Calculated properties

| crystal | symmetry | case | functional | remark | result |
|---|---|---|---|---|---|
| tetragonal InScLaBaKN4 | P4/nmm, no. 129 | - | r²SCAN | the magnetic order is undecided | magnetic moment 0.04 μB/atom |
| cubic Mn2WNb | Fm-3m, no. 225 | (111) surface plane, ISPIN = 1 | r²SCAN | - | surface energy 3.06 J/m2 |
| NaLa2Os3O11 | Pn-3 | - | r²SCAN | - | volume 12.6 Å³/atom |
| tetragonal GaInCu2S4 | I-4, no. 82 | - | HSE06 | - | calculated least direct gap 1.67 eV |